Calculated properties

The etch step (*N)2(*NH)Si(NH2) + HI(g) → (*N)2(*NH)SiI + NH3(g) (HI replacing NH2) on β-Si$_{3}$N$_{4}$(0001) with a NH$_{2}$ coverage of 6.0 nm⁻² and a NH coverage of 6.0 nm⁻² (1.50 nm² cell) was studied in r2SCAN+rVV10, where its zero-point vibrational energy correction to the overall reaction energy, separated reactants to separated products equals 0.07 eV.
The reaction PH2C(CH3)3(g) → PHC(CH3)3* + H* (dissociative adsorption) at neighbouring atoms of two dimers in one row (bare Si and bare Si) on clean (001) surface of silicon with 2×1 periodicity (2.36 nm² cell) was studied in r2SCAN+rVV10 (remark: the path was followed in a higher electronic state), where its ZPE correction to the reaction energy, separated reactants → product equals 0.01 eV.
Within r2SCAN+rVV10, the etch step ClF3(g) → Cl (on 3 Ru) + F (on 2 Ru) + 2 F (each on 3 Ru) (ClF3 breaking its Cl-F bond) on bare Ru(0001) surface (1.01 nm² cell) is found to have a ZPE correction to the reaction energy (separated reactants → product) of -0.04 eV.
The reaction Hf-O + HCl → Hf-Cl + H-O of one molecule with one Hf-O bond in a-HfO$_{2}$ (at one 2.12 Å bond picked as typical, with the attacked Hf bonded to 6 O, and the leaving O to 4 Hf at angles of 89°, 102° and 137° to the bond) was studied in r2SCAN+rVV10 (remark: a learned potential made the glass; other bonds change too; the molecule falls apart with no barrier), where its ZPE(products) − ZPE(free reactant molecule) − ZPE(empty glass) equals 0.16 eV.
The etch step (*Si)2(*SiF)GeF + F(g) → (*Si)2GeF2 + *SiF• (F• breaking the Ge-Si dimer bond, from the Ge side) on Si$_{0.5}$Ge$_{0.5}$(100)-(2×1) with one F per dimer atom (at a site where one Ge atom starts bonded to F at 1.74, Si at 2.40, Si at 2.41, Si at 2.46 Å, 1.22 nm² cell) was studied in r2SCAN+rVV10 (remark: one random arrangement of the alloy), where its ZPE correction to the reaction energy (separated reactants → product) equals 0.04 eV.
Within r2SCAN+rVV10, the reaction Al-O + HCl → Al-Cl + H-O of one molecule with one Al-O bond in amorphous Al2O3 (at one 1.77 Å bond picked as typical, with the attacked Al bonded to 5 O, and the leaving O to 3 Al at angles of 130° and 134° to the bond) (remark: a learned potential made the glass; other bonds change too; the molecule falls apart with no barrier; the attacked bond doesn't fully break; counted from a lower form of the glass) is found to have a ZPE(products) − ZPE(free reactant molecule) − ZPE(empty glass) of 0.20 eV.
The etch step (*Ge)2(*GeF)GeF → the surface without it + GeF2(g) (GeF2 leaving, with its neighbour's F; once the site has reacted with 1 F2) on dimer-reconstructed clean (100) surface of germanium, p(2×2) with buckled dimers (1.28 nm² cell) was studied in r2SCAN+rVV10 (remark: for the first to leave a perfect terrace), where its ZPE(separated products) − ZPE(reactants) equals -0.09 eV.
Within r2SCAN+rVV10, the reaction O-H* + (O)2Zr(NMe2)2* → (O)3Zr(NMe2)* + HNMe2 (later ligand exchange; following O-H* + Zr(NMe2)4 → O-Zr(NMe2)3* + HNMe2 and then O-H* + O-Zr(NMe2)3* → (O)2Zr(NMe2)2* + HNMe2; the grafted Zr is bonded to two O of the surface) on non-crystalline SiO$_{2}$ with 4.1 surface OH per nm² (1.45 nm² cell) (remark: may be largely strain; one patch of a glass that a learned potential made) is found to have a ΔE$_{ZPE}$ of the reaction, with the products at infinite separation of 0.01 eV.